First-principles data

## 2×1-reconstructed Si(001), otherwise H-terminated, reaction SiH2Cl* + H* → SiH2* + HCl(g) (elimination from an adsorbed fragment; the group's Cl leaves with the other site's H, and its Si atom bonds to that site) at neighbouring atoms of two dimers in one row (Ge-SiH2Cl and Ge-H), 2.36 nm² supercell
transition-state theory on r2SCAN+rVV10 results
remark: not checked against measurements
base-10 logarithm of the rate constant (s⁻¹) at 400 °C, with the start of the path as the reference state: -6.4
base-10 logarithm of the rate constant (s⁻¹) at 600 °C, with the start of the path as the reference state: -1.9
base-10 logarithm of the rate constant (s⁻¹) at 800 °C, with the start of the path as the reference state: 1.0
base-10 logarithm of the rate constant (s⁻¹) at 1000 °C, with the start of the path as the reference state: 2.9

## the gas-phase dissociative electron attachment e⁻ + TaO(NH2)2 → TaO(NH2) + NH2⁻
CCSD(T)//ωB97X-D3(BJ) results
remark: not checked against measurements
thermochemical onset at 0 K: 3.78 eV

## nitrogen-on-oxygen substitutional defect in amorphous indium-gallium-zinc oxide (In:Ga:Zn molar ratio of 2:1:1), charge -1, as a nitride ion, with N bonded to Zn at 1.86 Å, Zn at 1.88 Å, In at 2.06 Å, In at 2.08 Å
r²SCAN results
remark: a learned potential made the glass
harmonic frequency of the defect's highest localized mode with the host clamped: 684 cm-1
Bader partial charge on that nitrogen: -1.50 e

## gold, diffusion of the Ru_Au-Vac_Au complex, path: the lowest for long-range travel
RPBE results
remark: a rival form or path lies close; the same calculation in PBEsol missed its lab check
lowest principal component of the activation elastic dipole tensor, transition state minus the orientation average of the ground state (positive if the crystal expands): 2.1 eV
second-largest eigenvalue of the migration dipole tensor P_sad − ⟨P_gs⟩, ground state averaged over its orientations, positive sign for dilation: 2.5 eV
ΔP_max, largest principal elastic dipole of the transition state after subtracting the orientation-averaged ground-state dipole (positive for dilatation of the crystal): 8.0 eV

## amorphous InGaO_x (In/Ga = 1/1), 36 Ga atoms, sample 3, generated by quenching, no defect introduced
LAK on r2SCAN geometries results
remark: such values missed their lab check; a learned potential made the glass
average magnitude of the ⁷¹Ga quadrupole coupling constant C_Q over all Ga atoms: 15.7 MHz
average absolute ⁷¹Ga NQCC (C_Q) across the 23 sites bonded to 4 O atoms: 14.9 MHz
average absolute ⁷¹Ga NQCC (C_Q) across the 11 sites bonded to 5 O atoms: 16.0 MHz

## LiSr₂Ge₃ in #69, structure optimized with r2SCAN, axes chosen so that c > b > a
r²SCAN results
average Fermi velocity: 3.33 ×10⁵ m/s

## subsurface interstitial P under the Ir(111) surface, 1.7 P atoms/nm², most stable site 2.15 to 4.3 Å deep
BEEF-vdW on rescaled rev-vdW-DF2 geometries results
remark: the same calculation in rev-vdW-DF2 missed its lab check on pure metals; a host atom moved far off its site
absorption energy of P relative to PH₃(g) − 3/2 H₂(g) (negative = exothermic): 2.33 eV
relative energy (on-surface phosphorus taken as zero): 4.52 eV

## NiAl (CsCl prototype) with Ni replaced by Cl at the Σ5 [001](310) STGB, 3.86 solute atoms/nm²
PBEsol + Landauer transport results
remark: the same calculation in r2SCAN missed its lab check on pure metals' clean boundaries; the solute changed the boundary's structure
increase in resistance-area product over the clean boundary: 0.486 fΩ m²
areal resistance: 1.04 fΩ m²
mean electron reflection probability: 51.2 %
areal Landauer conductance: 0.4912 ×10¹⁵ S/m²